## Cu3PS4 (copper thiophosphate) in No. 31
DFT-r2SCAN results
density: 4.24 g/cm³
energy above competing phases: -63 meV/atom
cohesive energy: 3.72 eV/atom

## Ca3 In1 Te4 Tl1 in No. 156
DFT-r2SCAN results
density: 5.24 g/cm³
energy above competing phases: 30 meV/atom
cohesive energy: 3.57 eV/atom